Compound & Method & Pugh's ratio B/G & Longitudinal wave speed c$_{L}$ [km s⁻¹] & Shear-wave speed c$_{s}$ [km s⁻¹] & v$_{m}$ [km s⁻¹] & Debye temperature T$_{D}$ [K] & Minimum lattice thermal conductivity [W/(m K)] \\
\hline
B3 magnesium telluride & r²SCAN+rVV10 & 2.92 & 3.85 & 1.87 & 2.10 & 194 & 0.41 \\